HSE06 (partly with r²SCAN force constants) + T-matrix and Boltzmann transport gives a boron substitutional on indium (BIn) in ZnInGaO4 (R3m) (ordered model, defect charge +3, 1 unpaired electron, B relaxed off-centre, carriers not scattering phonons, 1·10²⁰ defects/cm³, direction-averaged value) (remark: the same calculation in r2SCAN missed its lab check on dopants that give free carriers; the defect's scattering is probably a little low; leaves out scattering by the defect's spin or reorientation; the real, disordered material conducts heat much less well) a lattice thermal conductivity at 300 K (free paths limited by boundaries to 20 nm) of 4.34 W/(m K), a lattice thermal conductivity at 300 K (free paths limited by boundaries to 100 nm) of 6.69 W/(m K) and a lattice thermal conductivity at 300 K (free paths limited by boundaries to 1000 nm) of 10.5 W/(m K).